Computed values

Formula & Symmetry & System & Functional & Remark & E$_{seg}$ per B atom (bulk → relaxed cleavage surface, negative values weaken cohesion) [eV] & Relative change in relaxed cleavage energy compared with the pristine crystal [%] & Relaxed cleavage energy (sum over both faces) [J/m2] \\
\hline
cubic Mo & Im-3m & cleavage fracture along a (100) sheet of B_i defects, 1 B per 4 primitive in-plane unit cells (planar density 2.52 × 10¹⁴ cm⁻²), electrically neutral cell, fracture plane between layers initially 1.58 Å apart & PBEsol on rescaled r²SCAN geometries & not checked against measurements; may be of another magnetic state & -2.81 & -16.2 & 5.93 \\